DFT results

At the PBEsol level, Ag2ScAl (Fm-3m) (r2SCAN structure) shows an average Fermi velocity of 6.47 ×10⁵ m/s.